Simulation summary

Compound; Case; Method; Shortest hydrogen–ruthenium distance, from the molecule to the surface [angstrom]; Elevation of the precursor's Ru above the highest non-hydrogen atom of the undisturbed layer [angstrom]; net Bader charge on the adsorbed molecule [e]
bare Ru(0001); "(2,4-dimethylpentadienyl)(ethylcyclopentadienyl)ruthenium adsorbed on a full inhibitor layer of aniline (bound by aniline → C6H6N* + ½ H2; 1.9 per nm²), 1.57 nm² cell"; r2SCAN+rVV10; 2.53; 2.9; -0.02